{"compound": "HfRbON", "space_group": "P4/nmm, #129", "method": "r2SCAN+rVV10", "energy relative to competing phases [meV atom⁻¹]": -46}
{"compound": "bismuth(III) sulfate", "space_group": "C2/c, #15", "method": "r2SCAN", "bulk modulus B_0 [GPa]": 40}
{"compound": "In3Se3S", "space_group": "P-3m1", "system": "(0001) surface", "method": "r2SCAN+rVV10", "surface energy [J/m²]": 0.13}
{"compound": "Zr2Sn", "space_group": "Pnma", "system": "interstitial O", "method": "r2SCAN", "single-atom oxygen binding energy in the host [eV]": 4.70, "relaxation volume Ω_rel of an interstitial oxygen atom [Å³]": 5.6, "change in the cell's net magnetic moment due to a single oxygen interstitial [μB]": 0.00}
{"compound": "ThCu2RaS4", "space_group": "C2/m, #12", "method": "HSE06", "theoretical direct gap E_g^dir [eV]": 2.09, "theoretical electronic band gap E_g with SOC included [eV]": 1.85}
{"compound": "Na3B4C32", "space_group": "P2/m, #10", "method": "r2SCAN", "E_f [eV per atom]": -0.04}
{"compound": "CrBi2SiO8", "space_group": "P21/m, #11", "method": "HSE06", "theoretical direct gap E_g^dir [eV]": 3.12}
{"compound": "Cu6Hf16Y2La2Ca8BaTe13", "space_group": "P4/mmm, #123", "method": "r2SCAN", "net spin moment [μ_B/atom]": 0.00}
{"compound": "PrCaSrSbO6 (1 1 2) surface", "space_group": "P-1, #2", "method": "r2SCAN", "surface energy [J/m²]": 1.20}
{"compound": "W3TaN6", "space_group": "Pmn21, #31", "method": "r2SCAN", "theoretical density [g/cm3]": 12.88, "energy relative to competing phases [meV atom⁻¹]": 69, "energy of cohesion [eV per atom]": 6.74, "DOS(E_F) [per eV per atom]": 0.05}
{"compound": "Ga11Cu3Rh5 (11-20) surface", "space_group": "R3m, #160", "method": "r2SCAN", "surface energy [J/m²]": 1.24}
{"compound": "CuLu2CsTeSe3", "space_group": "Cmcm, #63", "method": "an optimally tuned hybrid (PBE-based, with a spin-orbit correction)", "offset of the lowest direct gap above the band gap, calculated with the optimally tuned hybrid [eV]": 0.46}
{"compound": "Na7GdBe8GaO4(AsO4)7", "space_group": "C2", "method": "r2SCAN", "remark": "the magnetic order is undecided", "largest site-resolved magnetic moment [μB]": 6.86, "magnetisation μ_0M [T]": 0.12, "energy change from FM to the most stable non-FM ordering [meV per magnetic atom]": 0.0}
{"compound": "LuSiO3", "space_group": "P41212, #92", "method": "r2SCAN", "bulk modulus B_0 [GPa]": 164}
{"compound": "Pa3BrO8", "space_group": "C2/m, #12", "method": "r2SCAN+rVV10", "theoretical density [g/cm3]": 8.15, "energy relative to competing phases [meV atom⁻¹]": 133, "energy of cohesion [eV per atom]": 7.01}
{"compound": "BeRu7Ti6", "space_group": "R-3, #148", "method": "r2SCAN", "cell volume per atom [A^3/atom]": 13.9}